Computed values

Formula & Space group & System & Method & Result \\
\hline
TiRh2 & Cmmm & elements: metals & r²SCAN & lowest antisite pair formation energy 0.96 eV \\
Ca2BiO4 & Pbam & - & r²SCAN & net magnetization 0.00 μB/atom \\